Calculated properties

formula	symmetry	case	theory	remark	result
tetragonal PTO	-	Au_Ti, using elemental reference phases for the atomic chemical potentials	HSE	a hybrid suits this metal reservoir poorly; not checked against measurements	E_form (EF at midgap) 9.83 eV; thermodynamically stable charge state at EF = E_VBM + Eg/2 -3 e; formation energy E_f of the defect with charge +1 for a Fermi level at the top of the valence band 11.68 eV; formation energy E_f of the defect with charge 0 for a Fermi level at the top of the valence band 11.91 eV; formation energy E_f of the defect with charge -1 for a Fermi level at the top of the valence band 12.20 eV; formation energy E_f of the defect with charge -3 for a Fermi level at the top of the valence band 14.51 eV
monoclinic ZrO2	P21/c	La on Zr's site next to N on O's site, charge +1, spin 1/2, on the O site with 3 Zr at a mean 2.09 Å, about C1 symmetry, nucleus: O with 3 Zr at 2.08 to 2.12 Å, 2.7 Å from the atom with the most spin	r2SCAN on HSE06 geometries	in a test radical the isotropic part was over 25% off the all-electron value	isotropic ¹⁷O HFCC -12.0 MHz; anisotropic ¹⁷O hyperfine coupling constant b (A∥ = a + 2b) -5.46 MHz
nitrided SiO2 on (001) silicon	-	Si atom (bonded to 1 N at 1.85 Å and 3 Si at 2.33 to 2.45 Å; bonded to the added N; 2.4 Å into the Si from the interface) at a Si dangling bond (backed by three Si) with N in place of the Si (charge 0; 1.8 Å into the Si from the interface) in a stack	HSE06 ΔSCF	atoms' shifts narrowly missed their lab check; one small model of the interface; the frozen core made Si's shifts 12% too large in test molecules	Si 2p BE shift (zero at the mean line inside defect-free Si) 0.88 eV
amorphous Ga2O3	-	O atom (bonded to 3 Ga at 1.79 to 1.94 Å), pristine, quenched model 8	r²SCAN	such values missed their lab check; a learned potential made the glass	¹⁷O C_Q 4.77 MHz; EFG asymmetry parameter η 0.35
the second transition state in the aqueous cleavage of the Zn-O bond of Zn(OH)(H2O)2-OIn(OH)2(H2O) (a cluster model of an oxide of In, Ga, Zn or Sn, such as IGZO or ITO) by HCl	-	3 further explicit waters, etchant at 1 mol/L, its parts already together, a path on which the metal first binds the new group; at this point: Zn-O forms and Zn-O breaks	ωB97M-V/SMD//B3LYP-D4	-	Wiberg bond index of the Zn–O bond to the leaving group 0.05; intrinsic atomic orbital partial charge on the central zinc atom 1.52 e; IAO atomic charge on the departing O atom -0.95 e; Wiberg bond order (WBO) of the forming zinc–oxygen bond 0.11
AlH2I* on Al-terminated D0₂₃ (tI16) ZrAl3(110)	-	-	rev-vdW-DF2	this method missed its lab check	chemisorption or physisorption energy (negative if bound) -2.32 eV; formation energy (reference species: Al(s), HI(g), H2(g)) -2.37 eV
cubic Y2O3	Ia-3	Ge on Y's site next to interstitial H, charge +2, C1 symmetry, local vibrational mode: the 3rd highest of 3 found about its light atoms, a bend or wag of H across its bond to O	PBEsol at r2SCAN's lattice	-	harmonic vibrational wavenumber 916 cm⁻¹
Al(CH3)2Cl adsorbed on Al/Sc-terminated Al3Sc(111) precovered with 2.5 (MeCp) per nm²	-	2.03 nm² cell	RPBE//rev-vdW-DF2	the same calculation in rev-vdW-DF2 missed its lab check on clean surfaces; the surface itself rearranges; the layer rearranges into a higher form than its reference, and a lower one may exist; an adsorbed state may be short-lived; may include a further rebuilding of the surface; the clean surface's cell may differ in width	coverage-induced change in adsorption energy from the clean surface (positive if weaker) 1.27 eV
H-terminated 4H-SiC(000-1) (one H per surface C atom)	-	etch step (*Si)CH3 + *Si-H → *Si-*Si + CH4(g) (CH4 leaving, with a neighbour's H; once the site has reacted with 2 H2), A_cell = 0.98 nm²	r2SCAN+rVV10	on the hexagonally stacked one of this polytype's two terraces; charges from the smooth valence density	atoms-in-molecules charge on the reacting carbon atom in the transition structure -0.28 e; atoms-in-molecules charge on the reacting hydrogen atom in the transition structure -0.22 e
loss of one H atom from adsorbed Ir(CH2CHCH2)3 to the Ir(211) surface, leaving Ir(CH2CHCH2)2(CH2CHCH)* and H*, at a hydrogen precoverage of 5.5 atoms per nm²	-	slab cell with a surface area of 1.82 nm²	harmonic transition-state theory on rev-vdW-DF2	this method missed its lab check on clean surfaces' barriers; the barrier may be too high, as the path starts above the reactants' lowest state; any barrier to entering the layer is left out; may be too fast, as any rise to the separated fragments isn't counted	log10 of the probability of reaction per impinging gas molecule at 300 °C, provided the layer does not block it 0.0
(101)-oriented alpha-cristobalite SiO2 with 4.9 Q3 Si-OH surface sites per nm²	-	band of the wag of CH2 bonded to two C (mixed with the C-C stretch of CH bonded to two C and Ru; bend of CH bonded to two C and Ru; one mode per cell) at the reacting site before the step O-Ru(EtCp)* + N2H4 → O-Ru(NHNH2)* + EtCpH (earlier: Ru(EtCp)(dmpd) binds at O-H and loses dmpd as Hdmpd; dmpd = 2,4-dimethylpentadienyl), 1.6 nm² per periodic cell	r2SCAN+rVV10	such values missed their lab check in r2SCAN+rVV10	ω_harm 1326 cm⁻¹
protolytic elimination of H2 from AlH(CH3)2 + PH3 to form Al(CH3)2(PH2) in the gas phase	-	-	PBE0-D3(BJ)//ωB97X-D3(BJ)	-	molar reaction enthalpy ΔrH at T = 298 K -42.5 kJ/mol
niobium trialuminide	I4/mmm	Ir diffusing by the vacancy mechanism, Al-site substitutional–vacancy pair, vacancy also on the Al site	RPBE on r2SCAN geometries	not checked against measurements; activation energies built on it missed their lab check	in-plane migration barrier, (001) plane 1.73 eV; upper-bound activation energy for migration in three dimensions 1.83 eV; energy of the highest solute–vacancy exchange transition state above the lowest-energy solute–vacancy pair 1.73 eV
amorphous InGaZnO_x (In/Ga/Zn molar ratio 5/1/6)	-	O atom (bonded to 2 In, 1 Ga and 1 Zn; 3.16 Å from the defect) at an O vacancy with one H 2.5 Å away (charge -1; as H on metal; the missing O was bonded to 3 In; the metals nearest to the vacant site are In at 1.9 Å, In at 2.2 Å, In at 2.4 Å, In at 2.5 Å and Ga at 3.6 Å)	LAK on r2SCAN geometries	such values missed their lab check; a learned potential made the glass; it may ionize in a larger cell; metals trap two of the electrons, and in HSE06 such forms are almost never as stable as charge +1; includes a lasting rearrangement of the glass	¹⁷O C_Q -2.66 MHz
dissociation step *SiH(CH3)3 → *SiH(CH3)2 + *CH3 on Br/Mo(110) with 5.3 Br atoms per nm² already on the surface	-	slab cell with a surface area of 1.12 nm²	harmonic transition-state theory on RPBE//rev-vdW-DF2	the layer rearranges into a higher form than its reference, and a lower one may exist; only an estimate, as no saddle converged; may be too fast, as any rise to the separated fragments isn't counted; the reactant is unbound in this method, so this means little	log10(k1/s⁻¹), forward step, T = 200 °C -1.6; log10(k1/s⁻¹), forward step, T = 300 °C 0.6; log10(k1/s⁻¹), forward step, T = 400 °C 2.1
wz-ZnO:Na,Ga with 8.33% Na and 8.33% Ga as percentages of all cation sites	-	zero stress, one Zn40Na4Ga4O48 SQS supercell, coherent switching path through the planar layered-hexagonal structure	r2SCAN+rVV10	this method missed its lab check; real films switch at far lower fields	intrinsic Ec from the steepest slope of the path (forward) 14.4 MV/cm; backward-switching intrinsic Ec, from the steepest gradient of the energy–polarization path 13.6 MV/cm
Ta_Cu at the (112)[1-10] symmetric tilt grain boundary in θ-CuAl2	-	1 solute atom per 0.83 nm²	r²SCAN	not checked against measurements; may depend strongly on the coverage; the fracture surfaces are metastable	change in Griffith work of interfacial separation per solute atom (Rice-Wang, negative if embrittling), solute at the energetically preferred site on either fracture surface 0.14 eV; work of separation with solute minus that without, per area (solute at the most stable site of either fracture surface) 0.03 J m⁻²; E(solute at its most stable site on either fracture surface) − E(solute substituted in bulk CuAl2) -1.44 eV
polar orthorhombic (Pca21) ZrO2 with Ca on 6.25% of the cation sites and Nb on 12.5% of the cation sites	-	stress-free, one quasi-random Zr26Nb4Ca2O64 cell, uniform polarization reversal with the polar and spacer layers swapping roles	LDA	the same calculation in r2SCAN+rVV10 missed its lab check; real films switch at far lower fields	intrinsic Ec from the steepest slope of the path (forward) 8.0 MV/cm; backward-switching intrinsic Ec, from the steepest gradient of the energy–polarization path 8.9 MV/cm
Si(111), with one H on each top Si atom, after adsorbing 5.2 HF per nm²	-	reaction HF(g) → HF(surface, split or whole), 1.15 nm² cell	rev-vdW-DF2//r2SCAN+rVV10	r2SCAN+rVV10 missed its lab check on metals; a rebuilt layer, which a real surface needn't reach	ΔEr averaged over the coverage interval starting at 3.5 nm⁻² and ending at this coverage -1.00 eV
Al vacancy near the SiO2/polar-Al0.25Ga0.75N interfaces	-	1.4 Å into Al0.25Ga0.75N from interface 2, N-polarity (000-1) face of Al0.25Ga0.75N touching SiO2, 4 bonds to N	HSE	one site in one model; the defect moves or rebonds away from this site; includes a wider rearrangement of the stack; not converged with the cell's size; this method missed its lab check	Fermi level position above the Al0.25Ga0.75N VBM where the stable charge state changes between +3 and +2 1.15 eV; distance below the Al0.25Ga0.75N CBM of the Fermi level at which charge states +3 and +2 have equal formation energy 2.57 eV; Fermi level above the amorphous SiO2 VBM at which charge states +3 and +2 have equal formation energy 2.04 eV; thermodynamic transition level (+3/+2), energy below the conduction band minimum of amorphous SiO2 5.43 eV; Fermi level position above the Al0.25Ga0.75N VBM where the stable charge state changes between +2 and +1 1.25 eV; distance below the Al0.25Ga0.75N CBM of the Fermi level at which charge states +2 and +1 have equal formation energy 2.47 eV
amorphous In-Zn oxide (In:Zn = 2:1)	-	O atom (bonded to 2 In and 2 Zn; 2.76 Å from the defect) at interstitial H (charge -1; as H on metal; nearest metals Zn at 1.7 Å, In at 2.0 Å, Zn at 2.5 Å, In at 3.1 Å and In at 3.3 Å)	r²SCAN	such values missed their lab check; a learned potential made the glass; usually not the lowest form at this charge; includes a lasting rearrangement of the glass	¹⁷O C_Q -2.07 MHz; EFG asymmetry parameter η 0.71
amorphous InGaZnO4	-	hydroxyl's O at interstitial H (charge +1)	r²SCAN	such values missed their lab check; a learned potential made the glass; some sites aren't minima in HSE06; some sites include a lasting rearrangement of the glass	size of the quadrupole coupling C_Q of ¹⁷O, mean over the 4 sites where it's bonded to 2 In 6.65 MHz; ¹⁷O NMR quadrupolar coupling magnitude abs(C_Q), averaged over the 7 sites with 2 O–In and 1 O–Ga bonds each 5.37 MHz; ¹⁷O NMR quadrupolar coupling magnitude abs(C_Q), averaged over the 9 sites with 1 O–In and 1 O–Ga bonds each 5.86 MHz
amorphous oxide of In and Zn in the atomic ratio 5:1	-	O atom (bonded to 3 In and 1 Zn at 2.02 to 2.63 Å), pristine, quenched model 5	HSE06 on r2SCAN geometries	such values missed their lab check; a learned potential made the glass	¹⁷O C_Q 3.33 MHz
ZnO (P63mc) with Br on 1.39% of the O sites (5.9×10²⁰ cm⁻³)	-	periodic array of neutral dopants, at the undoped r2SCAN lattice, no spin-orbit coupling	TASK on r2SCAN geometries	not checked against measurements	Fermi level relative to the conduction band minimum of the undoped host at the same electron concentration with a jellium background 0.793 eV